Calculated properties

optB88-vdW//rev-vdW-DF2 gives the reaction CHCHCCHCHCC* → CHCHCCHCH* + C2* on Al-terminated NiAl(100) (remark: the same calculation in rev-vdW-DF2 missed its lab check) a reaction barrier measured from the adsorbed reactant of 1.04 eV.
RPBE//rev-vdW-DF2 gives the dissociation of adsorbed Pt(CH3) into adsorbed Pt(CH2) and H on Pt(111) (remark: the barrier may be too low, as DFT didn't follow the whole path) a reaction barrier measured from the adsorbed reactant of 1.02 eV.
rev-vdW-DF2 predicts that the elementary step SiH3CH3(ads) → SiH2CH3(ads) + H(ads) on PF3-precovered (2.9 nm⁻²) δ-Ni2Si(100) with Ni termination, indexed in the b < a < c setting (slab area 1.05 × 10⁻¹⁴ cm² per cell) (remark: this method missed its lab check on clean surfaces' barriers; it may split as it lands; the layer rearranges into a higher form than its reference, and a lower one may exist) has a reaction barrier measured from the adsorbed reactant of 0.26 eV.
rev-vdW-DF2 gives the reaction SiCl2* → SiCl* + Cl* on Si-terminated HfSi(210) (axes b < c < a) (remark: this method missed its lab check) a reaction barrier measured from the adsorbed reactant of 0.10 eV and a saddle-point energy with respect to the gaseous reactant of -2.56 eV.